Relaxed structures from a DFT study of interstitial H in amorphous In-Hf oxide (In:Hf = 5:1)

They can include metastable forms and reference structures, such as a clean host or a free molecule. Learned potentials proposed many of the starting structures, and made any amorphous part.

A periodic cell (HHf10In50O95, charge +1), relaxed in HSE06:
156
Lattice="12.7366 0 0 0 12.7366 0 0 0 12.7366" pbc="T T T"
In 8.929 0.367 0.1
O 4.803 11.119 0.091
O 5.904 4.205 0.235
O 1.854 1.975 0.297
In 4.701 8.491 0.416
O 0.531 11.519 0.451
In 9.973 3.927 0.603
In 7.104 5.935 0.664
O 8.88 7.117 0.83
O 2.866 9.325 0.819
In 3.446 4.999 0.919
O 11.341 6.077 0.892
O 4.97 6.534 0.926
In 8.486 9.157 0.871
O 10.14 11.713 0.991
In 6.77 2.67 1.235
O 5.15 1.145 1.321
O 1.262 4.638 1.343
Hf 6.073 12.112 1.42
In 0.251 2.751 1.539
In 1.338 8.017 1.47
O 8.279 4.35 1.7
O 7.671 0.755 1.893
O 2.824 12.018 1.935
In 3.148 1.441 1.958
O 10.996 2.827 2.097
O 7.64 10.69 2.127
O 10.075 9.088 2.325
O 3.583 3.505 2.376
O 2.805 6.636 2.479
In 0.685 11.794 2.528
O 5.042 8.924 2.619
O 0.976 1.131 2.676
In 10.671 7.098 2.701
O 6.884 6.223 2.888
O 1.323 9.72 2.949
In 3.414 10.226 2.89
Hf 9.62 11.026 2.877
O 0.113 7.199 3.061
In 4.956 6.903 3.228
O 5.343 11.539 3.272
O 6.589 3.121 3.377
In 1.369 5.397 3.416
O 11.647 10.978 3.498
O 0.424 3.532 3.744
Hf 7.994 4.776 3.789
O 9.967 5.499 3.821
In 8 1.365 3.896
O 9.593 12.725 4
In 4.669 3.282 4.149
In 6.498 9.892 4.067
O 3.494 1.459 4.225
In 11.072 3.294 4.15
In 12.648 9.108 4.321
O 9.05 3.02 4.389
O 4.493 5.379 4.544
O 8.507 10.163 4.474
In 1.263 1.699 4.692
O 10.969 8.037 4.827
O 0.809 12.306 4.914
O 3.33 10.519 4.955
O 5.747 8.142 5.113
In 4.649 12.428 5.097
In 11.358 12.436 5.13
O 6.502 0.8 5.21
O 1.896 5.057 5.425
O 11.891 1.651 5.496
O 8.657 7.337 5.504
O 7.386 5.004 5.72
Hf 9.501 9.172 5.869
O 11.248 4.352 6.003
In 10.328 6.218 5.989
O 5.773 10.825 6.099
O 10.742 10.814 6.244
In 4.31 9.175 6.339
O 0.543 9.492 6.277
O 4.591 3.451 6.362
Hf 3.682 5.54 6.356
O 3.103 7.437 6.393
In 1.863 11.29 6.403
In 6.931 7.015 6.525
O 1.539 2.342 6.741
O 3.361 12.725 6.721
In 0.55 4.43 6.872
In 7.208 0.848 7.119
O 7.993 9.272 7.235
O 8.119 2.661 7.334
In 6.498 4.006 7.348
In 3.571 1.916 7.353
O 5.413 5.869 7.421
O 0.112 6.412 7.388
O 10.415 8.174 7.543
In 10.085 3.28 7.631
In 1.488 8.027 7.598
In 12.66 1.342 7.737
O 2.748 9.885 7.718
In 11.889 10.161 7.871
O 10.626 1.073 8.024
O 5.483 1.351 8.127
O 2.519 4.824 8.133
O 9.904 5.454 8.116
In 6.536 10.597 8.074
O 0.475 11.989 8.068
O 12.142 3.373 8.299
O 5.255 8.845 8.285
O 7.924 12.143 8.288
H 2.792 3.972 8.515
O 7.638 6.993 8.652
In 11.496 6.838 8.877
Hf 8.908 8.754 9.004
O 10.135 10.327 8.992
O 12.711 8.702 9.082
In 9.907 12.311 9.267
O 3.336 2.351 9.437
O 7.095 4.073 9.492
O 2.394 7.646 9.546
In 3.595 9.624 9.561
O 9.722 3.422 9.819
In 5.846 7.275 9.773
O 5.127 11.362 9.786
Hf 8.639 5.473 9.942
In 4.72 0.696 9.986
O 7.45 9.747 9.953
O 0.48 1.536 10.056
O 4.6 5.7 10.098
O 9.757 7.311 10.154
In 0.874 12.149 10.226
In 11.783 3.129 10.339
In 2.595 5.679 10.327
In 8.03 2.304 10.485
O 1.035 4.179 10.677
O 11.684 11.693 10.684
O 9.121 0.598 10.789
O 1.96 10.317 10.797
O 12.146 6.607 10.887
O 6.003 1.974 10.993
In 5.426 4.044 10.977
In 0.934 8.332 10.973
O 4.833 8.8 11.02
O 2.779 0.234 11.06
Hf 2.129 2.408 11.112
O 7.142 6.23 11.197
Hf 6.247 10.487 11.38
O 9.639 5.299 11.693
O 3.382 3.984 11.757
Hf 10.445 7.201 12.144
O 9.954 9.22 12.103
O 1.912 6.697 12.208
O 11.828 3.435 12.368
In 0.237 5.324 12.407
O 7.231 11.895 12.403
In 11.526 10.601 12.46
O 8.515 2.43 12.589
In 2.629 11.325 12.638
O 12.554 8.637 12.732
O 6.684 9.019 12.7

A periodic cell (HHf10In50O95, charge +1), relaxed in r2SCAN:
156
Lattice="12.7366 0 0 0 12.7366 0 0 0 12.7366" pbc="T T T"
O 5.983 4.225 0.011
O 4.752 11.128 0.093
In 8.917 0.365 0.15
O 1.834 1.937 0.325
In 7.148 5.973 0.321
In 4.619 8.438 0.373
O 0.497 11.44 0.539
In 9.956 3.953 0.61
O 8.846 7.166 0.795
In 8.468 9.223 0.821
O 2.799 9.319 0.809
In 3.395 5.042 0.872
O 11.29 6.011 0.902
O 5.086 6.496 0.976
O 10.084 11.647 1.038
In 6.675 2.667 1.125
O 5.09 1.147 1.24
O 1.239 4.59 1.363
Hf 6.015 12.116 1.408
In 0.197 2.709 1.54
In 1.278 8.005 1.465
O 8.194 4.52 1.626
O 7.611 0.744 1.862
In 3.13 1.46 1.995
O 2.805 12.02 1.977
O 10.931 2.812 2.105
O 10.113 9.058 2.248
O 7.606 10.684 2.166
O 3.63 3.558 2.364
O 2.804 6.625 2.452
O 5.001 8.96 2.515
In 0.668 11.757 2.609
O 0.933 1.109 2.694
In 10.614 7.059 2.694
In 3.383 10.222 2.918
Hf 9.615 10.943 2.931
O 1.304 9.665 3.004
In 4.881 6.928 3.137
O 0.064 7.168 3.079
O 6.558 3.071 3.252
O 5.329 11.604 3.292
In 1.352 5.369 3.401
O 6.922 6.333 3.424
O 11.617 10.92 3.57
O 0.411 3.497 3.745
Hf 8.025 4.627 3.673
In 7.946 1.296 3.858
O 9.924 5.48 3.862
In 6.482 9.941 3.987
O 9.532 12.647 4.043
O 3.485 1.495 4.221
In 11.083 3.225 4.177
In 4.685 3.351 4.174
O 9.058 2.921 4.334
In 12.58 9.035 4.356
O 8.502 9.994 4.475
O 4.597 5.481 4.627
In 1.269 1.687 4.707
O 10.835 7.985 4.853
O 0.798 12.289 4.926
O 5.603 8.29 4.991
O 3.336 10.601 4.99
O 6.462 0.87 5.234
In 11.32 12.402 5.189
In 4.618 12.485 5.16
O 1.954 5.048 5.36
O 11.879 1.618 5.514
O 7.358 4.637 5.633
In 6.619 6.584 5.613
O 11.261 4.299 6.002
In 10.352 6.175 5.997
O 8.537 7.24 6.033
Hf 9.411 9.133 6.019
O 5.789 10.905 6.177
O 0.542 9.479 6.274
O 10.672 10.789 6.296
O 4.571 3.499 6.361
O 3.138 7.471 6.416
In 4.324 9.238 6.381
In 1.866 11.325 6.447
Hf 3.629 5.541 6.469
O 1.525 2.356 6.742
O 3.339 0.091 6.821
In 0.613 4.443 6.89
In 7.22 0.827 7.129
O 0.022 6.451 7.244
In 6.485 3.91 7.408
O 5.53 5.928 7.382
In 3.52 2.072 7.476
O 8.167 2.612 7.452
O 8.137 9.495 7.478
In 10.119 3.264 7.627
In 1.493 8.001 7.594
H 8.046 7.062 7.664
O 10.465 8.271 7.658
In 12.681 1.345 7.754
O 2.725 9.899 7.752
In 11.897 10.105 7.861
O 10.644 1.08 8.024
O 2.465 4.869 8.009
O 5.528 1.531 8.133
O 9.933 5.445 8.121
O 0.452 11.967 8.074
In 6.539 10.635 8.155
O 12.158 3.39 8.315
O 5.242 8.871 8.309
O 7.893 12.241 8.467
O 7.824 7.066 8.631
In 11.529 6.824 8.869
O 0.023 8.671 9.114
Hf 9.03 8.905 9.24
O 10.293 10.399 9.171
In 9.943 12.374 9.325
O 7.099 4.091 9.522
In 5.798 7.167 9.47
O 3.497 2.366 9.612
O 2.402 7.555 9.552
In 3.564 9.594 9.598
O 9.742 3.448 9.845
O 5.103 11.336 9.785
Hf 8.695 5.468 9.917
In 4.768 0.647 9.967
O 0.528 1.524 10.009
In 2.564 5.483 10.039
O 4.592 5.614 10.035
O 7.461 9.804 10.04
O 9.848 7.288 10.179
In 0.876 12.111 10.218
In 11.79 3.094 10.347
In 8.056 2.312 10.491
O 1.021 4.13 10.688
In 5.29 3.855 10.837
O 1.916 10.266 10.832
O 11.688 11.857 10.815
O 9.212 0.661 10.873
O 12.171 6.535 10.892
O 6.062 1.865 11.043
O 7.179 6.428 10.977
In 0.963 8.254 11.011
O 4.81 8.759 11.017
O 2.752 0.191 11.071
Hf 2.123 2.352 11.149
Hf 6.194 10.439 11.424
O 9.547 5.327 11.737
O 3.336 3.963 11.781
O 9.871 9.251 11.967
Hf 10.477 7.24 12.156
O 11.817 3.402 12.383
In 0.254 5.292 12.413
O 1.889 6.734 12.366
O 7.229 11.837 12.434
In 11.49 10.601 12.468
O 8.503 2.456 12.637
O 12.401 8.571 12.705
O 6.635 8.974 12.735
In 2.58 11.328 12.67

A periodic cell (HHf10In50O95, charge +1), relaxed in HSE06:
156
Lattice="12.7366 0 0 0 12.7366 0 0 0 12.7366" pbc="T T T"
O 6.617 8.991 0.007
O 4.743 11.136 0.098
In 8.899 0.335 0.153
O 1.843 1.962 0.334
In 7.146 5.963 0.31
In 4.619 8.433 0.383
In 9.964 3.956 0.608
O 0.5 11.429 0.555
O 8.812 7.173 0.746
In 8.458 9.217 0.807
O 2.808 9.315 0.826
In 3.352 5.041 0.874
O 11.281 6.038 0.907
O 5.069 6.478 0.952
O 10.077 11.636 1.039
In 6.676 2.653 1.14
O 5.096 1.139 1.251
O 1.217 4.599 1.371
Hf 6.011 12.104 1.419
In 0.216 2.716 1.55
In 1.275 8.013 1.465
O 8.211 4.529 1.614
O 7.605 0.731 1.876
In 3.134 1.451 1.99
O 2.808 12.007 1.984
O 10.97 2.861 2.106
O 7.609 10.661 2.17
O 3.648 3.547 2.331
O 10.081 9.029 2.255
O 2.798 6.603 2.455
O 4.982 8.934 2.527
In 0.678 11.749 2.609
O 0.936 1.102 2.694
In 10.643 7.065 2.708
In 3.381 10.211 2.931
Hf 9.613 10.92 2.932
O 1.307 9.658 3.016
In 4.869 6.902 3.115
O 0.072 7.176 3.084
O 6.555 3.071 3.254
O 5.333 11.573 3.306
In 1.336 5.374 3.408
O 6.899 6.323 3.41
Hf 8.027 4.621 3.649
O 11.621 10.898 3.56
O 0.425 3.49 3.766
In 7.961 1.277 3.864
O 9.902 5.513 3.858
In 6.485 9.918 3.981
O 9.546 12.632 4.031
In 4.674 3.344 4.149
O 3.491 1.5 4.202
In 11.099 3.197 4.189
O 9.07 2.915 4.269
In 12.591 9.036 4.375
O 8.497 9.989 4.487
O 4.582 5.46 4.604
In 1.276 1.664 4.706
O 10.854 7.978 4.883
O 0.798 12.274 4.922
O 5.602 8.294 4.995
O 3.34 10.583 4.998
O 6.493 0.821 5.232
In 11.332 12.383 5.164
In 4.632 12.466 5.167
O 1.936 5.085 5.363
O 11.877 1.591 5.503
O 7.417 4.678 5.621
In 6.633 6.6 5.58
O 11.242 4.302 5.999
In 10.283 6.144 5.973
O 8.53 7.266 6.046
Hf 9.428 9.142 6.032
O 5.764 10.892 6.208
O 4.604 3.486 6.35
O 0.549 9.478 6.288
O 10.699 10.79 6.295
Hf 3.639 5.534 6.45
In 4.329 9.229 6.396
In 1.873 11.32 6.446
O 3.151 7.463 6.46
O 1.515 2.351 6.731
O 3.312 0.113 6.761
In 0.615 4.448 6.887
In 7.204 0.854 7.14
O 5.552 5.93 7.332
O 0.073 6.435 7.322
O 8.165 2.635 7.384
In 6.519 3.96 7.374
In 3.519 2.076 7.459
O 8.151 9.511 7.489
In 1.499 8.007 7.613
In 10.115 3.268 7.652
H 8.027 7.095 7.68
O 10.466 8.294 7.68
In 12.683 1.35 7.759
O 2.732 9.899 7.762
In 11.907 10.121 7.875
O 2.494 4.815 7.98
O 10.656 1.104 8.059
O 5.488 1.463 8.12
O 9.929 5.45 8.121
O 0.465 11.981 8.084
In 6.545 10.64 8.16
O 12.162 3.396 8.308
O 5.24 8.875 8.333
O 7.901 12.242 8.425
O 7.814 7.087 8.643
In 11.52 6.844 8.867
O 0.027 8.685 9.117
Hf 9.039 8.933 9.246
O 10.299 10.433 9.168
In 9.92 12.395 9.322
O 7.119 4.083 9.5
In 5.797 7.18 9.479
O 3.466 2.33 9.594
O 2.385 7.534 9.575
In 3.558 9.6 9.607
O 5.095 11.347 9.794
O 9.748 3.44 9.852
Hf 8.692 5.48 9.916
In 4.762 0.654 9.963
O 0.523 1.542 10.023
In 2.575 5.459 9.981
O 4.599 5.599 9.974
O 7.462 9.825 10.047
O 9.835 7.3 10.18
In 0.872 12.123 10.232
In 11.808 3.118 10.34
In 8.062 2.336 10.545
O 1.04 4.152 10.691
In 5.311 3.883 10.837
O 1.916 10.264 10.836
O 11.696 11.866 10.832
O 9.149 0.637 10.873
O 12.155 6.543 10.892
O 6.053 1.891 11.006
O 7.157 6.409 10.969
In 0.951 8.25 11.015
O 4.796 8.767 11.027
O 2.727 0.188 11.092
Hf 2.128 2.358 11.151
Hf 6.173 10.443 11.424
O 9.547 5.323 11.729
O 3.357 3.98 11.77
O 9.873 9.261 11.977
Hf 10.467 7.246 12.157
O 11.821 3.429 12.369
In 0.242 5.309 12.414
O 1.843 6.761 12.416
In 11.495 10.608 12.469
O 7.21 11.832 12.451
O 8.52 2.43 12.669
O 6.053 4.198 12.721
O 12.399 8.594 12.699
In 2.574 11.312 12.679

A periodic cell (HHf10In50O95, charge +1), relaxed in r2SCAN:
156
Lattice="12.7366 0 0 0 12.7366 0 0 0 12.7366" pbc="T T T"
In 8.958 0.389 0.127
O 5.961 4.156 0.101
O 4.811 11.129 0.068
O 1.854 1.961 0.301
O 4.909 6.477 0.436
In 4.677 8.496 0.418
O 0.514 11.51 0.435
In 9.971 3.955 0.629
In 7.08 5.941 0.569
O 8.895 7.104 0.848
O 2.846 9.344 0.812
In 3.409 5.022 0.893
O 11.325 6.03 0.884
In 8.482 9.152 0.893
O 10.148 11.703 1.006
In 6.775 2.683 1.235
O 5.147 1.157 1.305
O 1.262 4.628 1.352
In 1.336 7.988 1.428
Hf 6.072 12.126 1.407
In 0.223 2.741 1.554
O 8.254 4.38 1.709
O 7.672 0.754 1.9
O 2.816 12.036 1.921
In 3.152 1.456 1.977
O 10.95 2.791 2.117
O 7.621 10.694 2.147
O 10.089 9.103 2.324
O 3.596 3.534 2.373
O 2.9 6.624 2.464
In 0.67 11.797 2.521
O 5.026 8.908 2.603
O 0.968 1.13 2.683
In 10.675 7.089 2.682
O 6.751 6.195 2.786
O 1.323 9.719 2.929
In 3.408 10.251 2.887
Hf 9.626 11.044 2.888
O 0.146 7.178 3.043
O 5.318 11.567 3.261
O 6.581 3.134 3.375
In 1.414 5.38 3.425
In 4.915 6.94 3.381
O 11.642 10.984 3.511
O 0.415 3.526 3.725
Hf 7.959 4.815 3.781
O 9.954 5.491 3.808
In 7.994 1.396 3.903
O 9.592 0.015 4.004
In 6.498 9.937 4.05
O 3.487 1.479 4.229
In 4.662 3.323 4.181
In 11.054 3.319 4.156
In 12.661 9.105 4.311
O 9.013 3.075 4.429
O 8.508 10.186 4.482
O 4.501 5.386 4.64
In 1.257 1.72 4.708
O 10.971 8.032 4.793
O 0.809 12.322 4.927
O 3.32 10.577 4.962
O 5.756 8.16 5.11
In 4.624 12.483 5.132
O 6.496 0.819 5.223
In 11.352 12.444 5.156
O 1.924 5.02 5.417
O 11.879 1.67 5.515
O 8.654 7.298 5.477
O 7.265 5.01 5.705
Hf 9.485 9.148 5.847
O 11.278 4.345 6.005
In 10.404 6.239 5.992
O 5.772 10.851 6.094
O 10.717 10.796 6.236
O 3.103 7.463 6.335
In 4.296 9.206 6.325
O 0.552 9.499 6.268
O 4.584 3.475 6.395
In 1.865 11.333 6.437
Hf 3.64 5.539 6.48
In 6.917 6.999 6.534
O 3.359 0.061 6.806
O 1.527 2.343 6.776
In 0.618 4.433 6.945
In 7.22 0.854 7.134
O 7.992 9.266 7.224
O 0.031 6.442 7.272
O 8.113 2.683 7.368
In 6.461 3.988 7.385
In 3.528 2.036 7.482
O 10.423 8.17 7.519
In 10.093 3.289 7.59
O 5.379 5.902 7.616
In 1.485 8.004 7.569
In 12.637 1.337 7.738
O 2.741 9.889 7.726
In 11.88 10.125 7.851
O 10.593 1.059 7.996
O 5.505 1.427 8.141
O 2.501 4.895 8.086
O 9.902 5.445 8.106
In 6.545 10.593 8.066
O 0.446 11.969 8.061
O 5.261 8.829 8.245
O 12.123 3.373 8.325
O 7.903 12.165 8.369
O 7.696 6.968 8.589
In 11.503 6.806 8.867
Hf 8.928 8.737 8.999
O 10.129 10.311 8.989
O 12.72 8.672 9.077
In 9.927 12.3 9.284
O 2.405 7.575 9.521
O 3.517 2.371 9.62
O 6.998 4.071 9.561
In 3.588 9.592 9.563
In 5.918 7.334 9.7
O 9.683 3.431 9.802
O 5.144 11.303 9.76
Hf 8.638 5.461 9.931
O 7.427 9.673 9.94
In 4.75 0.603 9.963
O 0.479 1.498 10.03
In 2.524 5.523 10.099
O 9.791 7.296 10.135
In 0.863 12.092 10.21
In 11.732 3.082 10.355
In 8.049 2.279 10.494
O 4.609 5.859 10.509
O 0.988 4.119 10.678
O 11.667 11.662 10.67
O 9.257 0.643 10.829
O 1.944 10.262 10.8
In 5.3 3.764 10.919
O 12.158 6.564 10.873
O 2.755 0.184 11.034
O 6.073 1.785 11.043
In 0.945 8.276 10.974
O 4.847 8.805 11.004
Hf 2.095 2.348 11.121
O 7.231 6.379 11.137
Hf 6.274 10.465 11.392
H 4.668 6.139 11.474
O 3.329 3.97 11.728
O 9.63 5.294 11.687
Hf 10.448 7.206 12.134
O 9.904 9.215 12.071
O 1.881 6.714 12.269
O 11.818 3.391 12.391
In 0.241 5.297 12.4
O 7.274 11.873 12.404
In 11.504 10.574 12.456
O 8.529 2.447 12.604
In 2.62 11.329 12.627
O 12.473 8.594 12.713
O 6.676 9.007 12.722

A periodic cell (HHf10In50O95, charge +1), relaxed in HSE06:
156
Lattice="12.7366 0 0 0 12.7366 0 0 0 12.7366" pbc="T T T"
In 8.942 0.358 0.122
O 6.028 4.143 0.088
O 4.8 11.144 0.074
O 1.864 1.984 0.309
O 4.894 6.458 0.405
In 4.673 8.476 0.434
O 0.517 11.499 0.447
In 9.977 3.949 0.619
In 7.078 5.931 0.569
O 8.857 7.108 0.817
O 2.861 9.342 0.835
In 3.382 5.03 0.888
O 11.316 6.061 0.888
In 8.467 9.146 0.883
O 10.142 11.694 1.005
In 6.784 2.669 1.244
O 5.155 1.148 1.313
O 1.253 4.637 1.355
In 1.331 8.001 1.425
Hf 6.071 12.115 1.42
In 0.245 2.75 1.561
O 8.27 4.372 1.698
O 7.67 0.746 1.906
O 2.818 12.025 1.93
In 3.159 1.448 1.967
O 10.99 2.841 2.114
O 7.627 10.681 2.149
O 3.623 3.523 2.33
O 10.067 9.075 2.325
O 2.906 6.609 2.471
In 0.678 11.79 2.517
O 5.017 8.89 2.623
O 0.968 1.123 2.68
In 10.694 7.093 2.697
O 6.73 6.165 2.772
O 1.325 9.716 2.942
In 3.407 10.241 2.898
Hf 9.622 11.018 2.885
O 0.153 7.187 3.042
O 5.323 11.544 3.277
O 6.58 3.113 3.373
In 1.406 5.393 3.425
In 4.918 6.927 3.389
O 11.649 10.972 3.5
O 0.433 3.524 3.739
Hf 7.962 4.788 3.754
O 9.936 5.517 3.814
In 8.003 1.371 3.905
O 9.595 12.727 3.997
In 4.655 3.318 4.149
In 6.495 9.925 4.072
O 3.493 1.482 4.207
In 11.07 3.301 4.163
In 12.666 9.109 4.324
O 9.028 3.055 4.373
O 8.505 10.162 4.482
O 4.485 5.367 4.623
In 1.259 1.701 4.7
O 10.985 8.03 4.813
O 0.809 12.313 4.932
O 3.325 10.556 4.969
O 5.757 8.15 5.125
In 11.36 12.429 5.13
In 4.637 12.472 5.128
O 6.525 0.779 5.226
O 1.901 5.061 5.416
O 11.876 1.648 5.498
O 8.659 7.32 5.52
O 7.292 5.015 5.684
Hf 9.499 9.158 5.864
O 11.26 4.346 6.005
In 10.369 6.222 5.983
O 5.76 10.833 6.105
O 10.743 10.802 6.236
In 4.296 9.196 6.341
O 0.56 9.497 6.276
O 4.592 3.456 6.373
O 3.113 7.457 6.378
In 1.873 11.326 6.434
Hf 3.641 5.526 6.465
In 6.919 6.986 6.534
O 3.348 0.07 6.756
O 1.516 2.338 6.756
In 0.616 4.437 6.936
In 7.211 0.869 7.143
O 8.014 9.303 7.242
O 8.116 2.693 7.332
In 6.471 3.993 7.348
O 0.058 6.429 7.33
In 3.522 2.03 7.456
O 10.426 8.186 7.537
In 10.091 3.295 7.618
O 5.395 5.873 7.567
In 1.485 8.005 7.583
In 12.639 1.341 7.736
O 2.743 9.888 7.735
In 11.891 10.139 7.858
O 10.608 1.079 8.025
O 5.485 1.402 8.123
O 2.52 4.855 8.064
O 9.901 5.45 8.11
In 6.543 10.598 8.07
O 0.458 11.982 8.072
O 12.131 3.377 8.317
O 5.255 8.842 8.268
O 7.904 12.162 8.334
O 7.683 6.994 8.592
In 11.497 6.827 8.87
Hf 8.934 8.764 9.004
O 10.144 10.335 8.996
O 12.724 8.686 9.077
In 9.916 12.316 9.28
O 7.016 4.071 9.547
O 2.38 7.553 9.542
O 3.461 2.309 9.58
In 3.577 9.599 9.571
In 5.943 7.387 9.74
O 9.696 3.424 9.811
O 5.135 11.325 9.767
Hf 8.634 5.475 9.927
In 4.745 0.621 9.955
O 0.473 1.518 10.045
In 2.542 5.501 10.049
O 7.411 9.671 9.952
O 9.78 7.305 10.134
In 0.858 12.106 10.224
In 11.757 3.111 10.348
In 8.057 2.297 10.528
O 4.612 5.883 10.481
O 1.011 4.146 10.686
O 11.669 11.691 10.693
O 9.172 0.603 10.818
O 1.942 10.261 10.803
In 5.341 3.811 10.928
O 12.142 6.574 10.876
O 6.061 1.823 11.005
In 0.933 8.273 10.979
O 4.828 8.822 11.017
O 2.729 0.178 11.059
Hf 2.099 2.35 11.119
O 7.221 6.377 11.134
H 4.651 6.152 11.445
Hf 6.244 10.476 11.399
O 3.361 3.977 11.697
O 9.62 5.295 11.684
Hf 10.428 7.207 12.138
O 9.9 9.22 12.084
O 1.84 6.752 12.331
O 11.824 3.424 12.375
In 0.234 5.319 12.405
O 7.253 11.869 12.419
In 11.505 10.58 12.454
O 8.552 2.418 12.621
In 2.614 11.316 12.636
O 12.478 8.627 12.705
O 6.65 9.024 12.735

A periodic cell (HHf10In50O95, charge -1), relaxed in r2SCAN:
156
Lattice="12.7366 0 0 0 12.7366 0 0 0 12.7366" pbc="T T T"
O 6.61 8.996 0.019
In 8.933 0.416 0.117
O 4.801 11.19 0.075
O 5.92 4.235 0.207
O 1.744 1.885 0.346
In 4.623 8.416 0.435
O 0.457 11.425 0.432
In 10.006 4.022 0.603
In 3.663 4.733 0.664
In 7.121 5.991 0.683
O 11.334 6.066 0.874
O 8.932 7.153 0.874
In 8.429 9.19 0.904
O 2.889 9.414 0.895
O 4.981 6.503 1.032
O 10.132 11.755 1.028
In 6.812 2.706 1.236
O 5.167 1.177 1.34
O 1.405 4.649 1.317
Hf 6.062 12.139 1.417
In 0.232 2.799 1.542
In 1.343 8.077 1.588
O 8.276 4.394 1.71
O 7.686 0.78 1.888
In 3.128 1.435 1.953
O 2.776 12.047 1.951
O 10.944 2.817 2.072
O 7.614 10.733 2.162
O 3.622 3.495 2.334
O 10.077 9.149 2.31
In 0.607 11.814 2.494
O 5.074 8.973 2.633
O 0.883 1.127 2.701
In 10.641 7.121 2.658
O 2.798 6.941 2.75
O 6.931 6.308 2.932
In 3.409 10.255 2.91
Hf 9.607 11.064 2.909
O 1.283 9.792 2.974
O 0.048 7.24 3.083
In 4.932 6.931 3.258
O 5.32 11.595 3.273
O 6.605 3.155 3.368
In 1.478 5.43 3.355
O 11.611 11.027 3.551
O 0.414 3.585 3.656
Hf 7.994 4.836 3.831
O 9.983 5.515 3.823
In 7.995 1.419 3.898
O 9.548 0.011 4.056
In 4.67 3.295 4.138
In 11.067 3.35 4.116
In 6.482 9.911 4.057
O 3.461 1.467 4.214
In 12.615 9.137 4.34
O 9.046 3.068 4.417
O 4.529 5.371 4.535
O 8.492 10.171 4.49
In 1.205 1.729 4.679
O 10.919 8.088 4.823
O 3.324 10.565 4.979
O 0.778 12.342 5.01
O 5.762 8.151 5.141
In 4.627 12.471 5.114
O 6.486 0.838 5.207
In 11.323 12.491 5.212
O 1.944 4.989 5.337
O 11.844 1.729 5.431
O 8.664 7.298 5.531
O 7.345 4.952 5.75
Hf 9.453 9.168 5.898
O 11.289 4.362 5.992
In 10.444 6.271 5.994
O 5.773 10.855 6.12
O 4.574 3.471 6.3
O 3.091 7.455 6.341
In 4.309 9.178 6.341
O 0.541 9.506 6.286
O 10.69 10.82 6.262
Hf 3.665 5.536 6.369
In 6.931 6.97 6.548
In 1.878 11.333 6.455
O 1.494 2.325 6.713
O 3.426 0.029 6.811
In 0.623 4.447 6.86
In 7.241 0.853 7.103
O 0.003 6.464 7.213
O 7.961 9.266 7.272
In 3.514 2.035 7.357
O 8.191 2.648 7.361
In 6.456 3.909 7.386
O 5.406 5.854 7.459
In 10.148 3.302 7.584
In 1.483 7.996 7.569
O 10.403 8.192 7.557
O 2.743 9.877 7.734
In 12.704 1.343 7.823
O 10.646 1.018 7.901
O 2.482 4.865 7.947
In 11.867 10.13 7.86
O 5.583 1.652 8.086
O 9.913 5.463 8.108
In 6.506 10.585 8.104
O 0.471 11.947 8.086
O 12.187 3.413 8.316
O 5.231 8.794 8.302
O 7.877 12.181 8.374
O 7.655 6.984 8.674
In 11.507 6.81 8.854
O 10.1 10.321 8.982
O 12.714 8.67 9.065
Hf 8.884 8.761 9.063
In 9.943 12.315 9.24
O 3.249 2 9.402
O 7.178 4.059 9.507
O 2.376 7.549 9.539
In 3.563 9.543 9.583
O 9.813 3.44 9.801
In 5.813 7.181 9.76
O 5.117 11.345 9.774
In 4.804 0.68 9.884
In 2.645 5.47 9.944
Hf 8.674 5.482 9.944
O 0.405 1.467 10.02
O 4.68 5.48 10.026
O 7.396 9.743 9.963
O 9.812 7.325 10.146
In 0.858 12.07 10.235
In 8.168 2.275 10.419
In 11.871 3.199 10.367
O 11.647 11.651 10.624
O 9.295 0.612 10.826
O 1.206 4.094 10.761
O 12.178 6.485 10.829
O 1.93 10.225 10.812
O 6.19 1.805 10.944
In 5.531 3.852 10.93
In 0.864 8.319 10.988
O 4.806 8.74 11.042
O 2.682 0.1 11.135
Hf 2.153 2.222 11.153
O 7.169 6.281 11.211
Hf 6.226 10.467 11.428
O 9.639 5.335 11.69
O 3.737 3.194 11.79
H 3.063 5.608 11.909
O 9.687 9.284 11.987
Hf 10.466 7.297 12.131
O 11.888 3.513 12.39
In 0.355 5.406 12.437
In 11.37 10.609 12.406
O 7.272 11.858 12.414
O 1.63 7.12 12.521
O 12.147 8.644 12.546
O 8.536 2.485 12.565
In 2.59 11.317 12.66
